Simulation summary

Sr3Si2As4 (space group C2/c), (001) surface, 12.4 Å film by r2SCAN → electron affinity χ 2.97 eV
AgY3Ca3S8 (space group R-3m), neutral Ca monovacancy (V_Ca), 30-atom cell, μ_i = μ_i(pure element) by PBEsol (remark: doubtful) → defect formation energy 4.20 eV
Al4CoRhRu2 (space group R3m), (11-20) surface plane, 4.2 Å thin film by WC → net spin moment 0.27 μB/atom
Sc2AsTe (space group P63/mmc) by r2SCAN → volume 22.8 Å³/atom
AgRhBa2N (space group P4/mmm) by AM05 → density of states within about 0.4 eV of the Fermi energy 0.414 states/eV per atom
Al3InB2P6 (space group P3m1), Pb atom occupying an Al lattice site (Pb_Al) (site 1 of 3), 1/9 substitution by PBEsol+D3(BJ) (remark: doubtful: it includes the strain energy of another functional's geometry) → energy of substitution 2.61 eV
ZnNi2Sc (space group P4/mmm), neutral Sc monovacancy (V_Sc), 32-atom cell, μ_i = μ_i(pure element) by HSE06 (remark: doubtful: it includes the strain energy of another functional's geometry) → defect formation energy 3.37 eV
AlCuSeTe (space group Cc), (010) surface plane, 16.3 Å thin film by HISS → electron affinity χ 3.67 eV